First-principles data

## clean Cu(111) surface, reaction [C6H6N]* + SiH(NMe2)3 → NMe2* + [C6H6N]SiH(NMe2)2 (SiH(NMe2)3 = tris(dimethylamino)silane) at a full inhibitor layer of aniline (bound by aniline → C6H6N* + ½ H2; 5.4 per nm²), in-plane cell area 1.48 nm², pressure of the gas 10 Pa
transition-state theory on rev-vdW-DF2//r2SCAN+rVV10 results
remark: not checked against measurements; a higher saddle may lie on the way; a surface atom is drawn up, over an unknown barrier; an inhibitor lifts off the surface, over an unknown barrier; from a constrained structure, not a true saddle; with estimated vibrations
log10(net TOF / s⁻¹) at 150 °C, without competing reactions: -20.6
log10(net TOF / s⁻¹) at 250 °C, without competing reactions: -17.1
log10(net TOF / s⁻¹) at 350 °C, without competing reactions: -14.7

## monoclinic HfO2(-111) hydroxylated to 2.3 OH/nm² at terminal sites and 2.3 OH/nm² at bridging sites, reaction O-H* + Ru(EtCp)2 → O-Ru(EtCp)* + EtCpH (Ru(EtCp)2 = bis(ethylcyclopentadienyl)ruthenium) at a full inhibitor layer of (dimethylamino)trimethylsilane (bound by SiMe3(NMe2) + H* → SiC3H9* + C2H7N; 3.1 per nm²), less one molecule per cell,, in-plane cell area 1.31 nm², pressure of the gas 10 Pa
transition-state theory on ωB97M-V//r2SCAN+rVV10 results
remark: not checked against measurements; the reference layer relaxed to a lower form; with estimated vibrations
log10(net TOF / s⁻¹) at 150 °C, without competing reactions: -21.1
log10(net TOF / s⁻¹) at 250 °C, without competing reactions: -17.3
log10(net TOF / s⁻¹) at 350 °C, without competing reactions: -14.7

## amorphous Al2O3 with 7.2 OH per nm², reaction [C6H6N]* + GaCl3 → Cl* + [C6H6N]GaCl2 at a full inhibitor layer of aniline (bound by aniline + OH* → C6H6N* + H2O; 4.5 per nm²), less one molecule per cell,, 1.11 nm² cell, gas at 10 Pa
transition-state theory on r2SCAN+rVV10 results
remark: not checked against measurements; from a constrained structure, not a true saddle; one patch of a glass that a learned potential made; the slab has a lower form; with estimated vibrations
log10(net TOF / s⁻¹) at 150 °C, without competing reactions: 1.2
log10(net TOF / s⁻¹) at 250 °C, without competing reactions: 1.9
log10(net TOF / s⁻¹) at 350 °C, without competing reactions: 1.4

## O-covered TiN(111) (1 ML O in the sites the next N layer would occupy), 1/3 of the O carrying H, reaction O-[C6H11]* + Ru(EtCp)2 → O-Ru(EtCp)* + [C6H11]EtCp (Ru(EtCp)2 = bis(ethylcyclopentadienyl)ruthenium) at a full inhibitor layer of 3-hexyne (bound by hexyne + H* → C6H11*; 3.1 per nm²), in-plane cell area 1.62 nm², pressure of the gas 10 Pa
transition-state theory on rev-vdW-DF2//r2SCAN+rVV10 results
remark: not checked against measurements; from a constrained structure, not a true saddle; other bonds change too; the final products' energy is unknown; with estimated vibrations
log10(net TOF / s⁻¹) at 150 °C, without competing reactions: -79.1
log10(net TOF / s⁻¹) at 250 °C, without competing reactions: -64.1
log10(net TOF / s⁻¹) at 350 °C, without competing reactions: -53.9

## clean Co(0001) surface, reaction Ru(tmm)(CO)3 → C7H5O3Ru* + H* (by C-H scission; Ru(tmm)(CO)3 = tricarbonyl(trimethylenemethane)ruthenium) at a full inhibitor layer of butanal (bound by butanal → C4H7O* + ½ H2; 6.1 per nm²), less one molecule per cell,, in-plane cell area 1.47 nm², pressure of the gas 10 Pa
transition-state theory on optB88-vdW//r2SCAN+rVV10 results
remark: not checked against measurements; an unconfirmed saddle; assumes that the H is carried off; the inhibitors move aside, over an unknown barrier; the reference layer relaxed to a lower form; the top may be a constrained point on the way into the layer; with estimated vibrations
log10(net TOF / s⁻¹) at 150 °C, without competing reactions: -19.0
log10(net TOF / s⁻¹) at 250 °C, without competing reactions: -15.6
log10(net TOF / s⁻¹) at 350 °C, without competing reactions: -13.3

## methylated amorphous SiO2 (a model of SiOCH), with 2.8 Si-CH3 and 1.4 OH per nm², reaction O-[C3H9Si]* + Ni(dmap)2 → O-Ni(dmap)* + [C3H9Si]dmap (Ni(dmap)2 = bis(1-dimethylamino-2-propoxo)nickel) at a full inhibitor layer of (dimethylamino)trimethylsilane (bound by SiMe3(NMe2) + H* → SiC3H9* + C2H7N; 0.7 per nm²), 1.45 nm² cell, gas at 10 Pa
transition-state theory on HSE06-D3(BJ)//r2SCAN+rVV10 results
remark: not checked against measurements; an unconfirmed saddle; one patch of a glass that a learned potential made; the separated products may be too high; the slab may have a lower form; with estimated vibrations
log10(net TOF / s⁻¹) at 150 °C, without competing reactions: -17.6
log10(net TOF / s⁻¹) at 250 °C, without competing reactions: -14.5
log10(net TOF / s⁻¹) at 350 °C, without competing reactions: -12.4

## clean W(110) surface, reaction LaCp3 → C15H14La* + H* (by C-H scission; LaCp3 = tris(cyclopentadienyl)lanthanum) at a full inhibitor layer of (dimethylamino)trimethylsilane (bound by SiMe3(NMe2) → SiC5H14N* + ½ H2; 2.0 per nm²), less one molecule per cell,, in-plane cell area 1.48 nm², pressure of the gas 10 Pa
transition-state theory on r2SCAN+rVV10 results
remark: not checked against measurements; a higher saddle may lie on the way; an unconfirmed saddle; with estimated vibrations
log10(net TOF / s⁻¹) at 150 °C, without competing reactions: 4.1
log10(net TOF / s⁻¹) at 250 °C, without competing reactions: 4.1
log10(net TOF / s⁻¹) at 350 °C, without competing reactions: 4.1

## bare Ru(0001), reaction [C4H8O3P]H* + RuO4 → [C4H8O3P]ORuO2(OH)* at a full inhibitor layer of butylphosphonic acid (bound by BuPO3H2 → PC4H10O3* + ½ H2; 5.7 per nm²), 1.57 nm² cell, gas at 10 Pa
transition-state theory on r2SCAN+rVV10 results
remark: not checked against measurements; each molecule is taken to wait as the bound ion; the adsorbed precursor is ionized, so this holds only at about one per cell; the reference layer relaxed to a lower form; with estimated vibrations
log10(net TOF / s⁻¹) at 350 °C, without competing reactions: -2.3

## AlN(0001), with NH2 on three in four of the top Al atoms and NH3 on the rest, carrying the product of Mo(cht)(CO)3 → Mo(cht)(CO)2* + CO, reaction Mo(cht)(CO)2* + H2 → MoH(CO)2(cht·H)* (and then MoC9H10O2 leaves to the gas), in-plane cell area 1.00 nm², pressure of the gas 10 Pa
transition-state theory on HSE06-D3(BJ)//r2SCAN+rVV10 results
remark: not checked against measurements; an upper limit; the polar slab has an unscreened field
log10(net TOF / s⁻¹) at 150 °C, without competing reactions: -14.6
log10(net TOF / s⁻¹) at 250 °C, without competing reactions: -11.1
log10(net TOF / s⁻¹) at 350 °C, without competing reactions: -8.7
log10(net TOF / s⁻¹) at 450 °C, without competing reactions: -7.0

## Si(110), with one H on each top Si atom, reaction Si-H* + Hf(NEtMe)4 → Si-NEtMe* + HfH(NEtMe)3 (Hf(NEtMe)4 = tetrakis(ethylmethylamido)hafnium), 1.25 nm² cell, gas at 10 Pa
transition-state theory on HSE06-D3(BJ)//r2SCAN+rVV10 results
remark: r2SCAN+rVV10 missed its lab check on sticking probabilities; crowded by its periodic images; from a constrained structure, not a true saddle; with estimated vibrations
log10(net TOF / s⁻¹) at 150 °C, without competing reactions: -9.5
log10(net TOF / s⁻¹) at 250 °C, without competing reactions: -8.2
log10(net TOF / s⁻¹) at 350 °C, without competing reactions: -7.4
log10(net TOF / s⁻¹) at 450 °C, without competing reactions: -6.7

## Mo(110) with a (2×1) overlayer of 0.5 ML O in threefold hollow sites, reaction [C4H9S]* + HfCl4 → Cl* + [C4H9S]HfCl3* at a full inhibitor layer of butanethiol (bound by BuSH → C4H9S* + ½ H2; 5.0 per nm²), less one molecule per cell,, in-plane cell area 1.82 nm², pressure of the gas 10 Pa
transition-state theory on optB88-vdW//r2SCAN+rVV10 results
remark: not checked against measurements; from a constrained structure, not a true saddle; the product can fall back, so it assumes a further step that takes 1 s; the reference layer relaxed to a lower form; the top may be a constrained point on the way into the layer; with estimated vibrations
log10(net TOF / s⁻¹) at 150 °C, without competing reactions: 1.6
log10(net TOF / s⁻¹) at 250 °C, without competing reactions: -0.6
log10(net TOF / s⁻¹) at 350 °C, without competing reactions: -2.7

## clean Pt(111) surface, reaction Ru(tmm)(CO)3 → C7H5O3Ru* + H* (by C-H scission; Ru(tmm)(CO)3 = tricarbonyl(trimethylenemethane)ruthenium) at a full inhibitor layer of pyridine (bound by pyridine → C5H4N* + ½ H2; 4.2 per nm²), less one molecule per cell,, in-plane cell area 1.67 nm², pressure of the gas 10 Pa
transition-state theory on optB88-vdW//r2SCAN+rVV10 results
remark: not checked against measurements; from a constrained structure, not a true saddle; the inhibitors move aside, over an unknown barrier; the rate leaves out the wait in a deeper state, so may be far too fast; the top may be a constrained point on the way into the layer; with estimated vibrations
log10(net TOF / s⁻¹) at 150 °C, without competing reactions: -8.0
log10(net TOF / s⁻¹) at 250 °C, without competing reactions: -6.8
log10(net TOF / s⁻¹) at 350 °C, without competing reactions: -5.9